With GGA-PBEsol, we obtain for ScPt5Zn4 in P4/mmm, tetragonal an average DOS within approximately ±0.2 eV of the Fermi level of 0.321 states/eV per atom.
Calculations on IrSnS4 in P2/m, monoclinic with DFT-LDA yield an average DOS within approximately ±0.2 eV of the Fermi level of 0.472 states/eV per atom.
With HLE17, we obtain for YRhPdZn(110) surface in F-43m, cubic (9.1 Å film) (remark: doubtful) an average DOS within approximately ±0.2 eV of the Fermi level of 0.491 states/eV per atom.
With r2SCAN+D3(BJ), we obtain for MoRh4Pt4(100) surface in I4/mmm, tetragonal (8.2 Å film) an average DOS within approximately ±0.2 eV of the Fermi level of 1.502 states/eV per atom.
Calculations on Ag2ZnIn(100) surface in I4/mmm, tetragonal (4.1 Å film) with r2SCAN meta-GGA (remark: doubtful) yield an average DOS within approximately ±0.2 eV of the Fermi level of 0.437 states/eV per atom.
Calculations on ScMoC2(11-20) surface in P63/mmc, hexagonal (4.7 Å film) with r2SCAN meta-GGA yield an average DOS within approximately ±0.2 eV of the Fermi level of 0.506 states/eV per atom.
With HISS, we obtain for the (11-20) surface of VMoMnFeAl in R3m (8.1 Å film) an average DOS within approximately ±0.2 eV of the Fermi level of 0.464 states/eV per atom.
With r2SCAN meta-GGA, we obtain for Co3Zn(110) surface in P4/mmm, tetragonal (8.9 Å film) an average DOS within approximately ±0.2 eV of the Fermi level of 0.577 states/eV per atom, a spin polarization ratio near the Fermi energy of -52.20 % and a max. atomic spin moment ms of 1.989 μB.
Calculations on MnHgSe2(11-20) surface in R-3m, rhombohedral (5.0 Å film) with HSE06 hybrid DFT yield an average DOS within approximately ±0.2 eV of the Fermi level of 0.194 states/eV per atom, a spin polarization ratio near the Fermi energy of 91.43 % and a max. atomic spin moment ms of 4.010 μB.
With r2SCAN+rVV10, we obtain for the (0001) surface of Ti2Ni2Zn3 in R-3m (12.4 Å film) an average DOS within approximately ±0.2 eV of the Fermi level of 0.616 states/eV per atom.
With GGA-PBEsol, we obtain for the (100) surface of Y4AsTe3 in I4/mmm (12.0 Å film) an average DOS within approximately ±0.2 eV of the Fermi level of 0.518 states/eV per atom.
With GGA-PBEsol, we obtain for the (110) surface of Fe2Co2Ni in I4mm (6.9 Å film) an average DOS within approximately ±0.2 eV of the Fermi level of 1.161 states/eV per atom, a spin polarization ratio near the Fermi energy of -62.99 % and a max. atomic spin moment ms of 2.921 μB.